DFT results

Formula  Symmetry  Method  Result
OSb₃Zr₅  P6₃/mcm  r2SCAN  formation energy -1.2 eV per atom
Mg₆SnZn₂  Immm  r2SCAN  electrons per atom (filled shells, Zn 3d) 10; band centre from the Fermi level (filled shells, Zn 3d) -7.78 eV; electrons per atom (filled shells, Sn 5s) 1.8; band centre from the Fermi level (filled shells, Sn 5s) -7.71 eV; electrons per atom (filled shells, Sn 5p) 4.2; band centre from the Fermi level (filled shells, Sn 5p) -3.02 eV
PdPtIn  C2/m  r2SCAN  elastic constant (C44) 65.9 GPa; elastic constant (C55) 43.5 GPa; elastic constant (C66) 67.5 GPa; elastic constant (C15) 12.0 GPa; elastic constant (C25) -0.1 GPa; elastic constant (C35) -21.2 GPa
BiMoO₆Sn  P4₂nm  r2SCAN+U  mean spins with what they induce (Mo) 1 μB
AuCu₂Zn₂  C2/m  r2SCAN  reflectance (450 nm) 54 %; reflectance (550 nm) 67 %; reflectance (633 nm) 87 %; reflectance (650 nm) 88 %
BrHg₄In  P1̄  r2SCAN  interband ε2 (3 eV) 14; interband ε2 (5 eV) 4.2
CaCl₈K₆  Fm3̄m  r2SCAN+SOC  valence spin splitting 0.00 meV; valence spin splitting coefficient α 0.00 eV Å; conduction spin splitting 0.00 meV; conduction spin splitting coefficient α 0.00 eV Å
Zr4Pd7Ga6  Im-3m  r2SCAN  colour CIELAB (L*) 74; colour CIELAB (a*) -1; colour CIELAB (b*) 0.00; colour CIELAB (C*) 1
B₂LaRu₂  Fddd  r2SCAN  mean Bader charge (La) 1.58 e; mean Bader charge (Ru) -0.44 e; mean Bader charge (B) -0.35 e
Cl₆ErInSr  P3̄1c  r2SCAN+rVV10 shifted to the HSE06 gap  refractive index at long wavelengths 1.78; electronic permittivity 3.15; refractive index at 589 nm 1.82; birefringence at long wavelengths 0.021; birefringence at 589 nm 0.021; Abbe number 25
CuO₉P₂Zn₃  C2/m  r2SCAN  mean Bader basin volume (Cu) 9.9 Å³; mean Bader basin volume (Zn) 10.0 Å³; mean Bader basin volume (P) 2.7 Å³; mean Bader basin volume (O) 13.4 Å³
Sb₃SrTe₆  P2₁/m  r2SCAN+rVV10  mean Bader charge (Sr) 1.44 e; mean Bader charge (Sb) 0.63 e; mean Bader charge (Te) -0.56 e
B₄IrLa₂Ru₄  Fmmm  r2SCAN  elastic constant (C11) 324 GPa; elastic constant (C12) 136 GPa; elastic constant (C13) 94.1 GPa; elastic constant (C22) 286 GPa; elastic constant (C23) 146 GPa; elastic constant (C33) 320 GPa
Ba₂CeO₄  I4/mmm  r2SCAN  nearest neighbours (Ce–O) 2.22 Å; nearest neighbours (Ba–O) 2.51 Å
CaIrP₂Ru  I4̄m2  r2SCAN  states at the Fermi level per eV per atom of its element (Ca 3d) 0.24; states at the Fermi level per eV per atom of its element (Ru 4d) 0.37; states at the Fermi level per eV per atom of its element (Ir 5d) 0.24; states at the Fermi level per eV per atom of its element (P 3p) 0.16
Ca3Pd4P4  Immm  r2SCAN  bulk modulus 103 GPa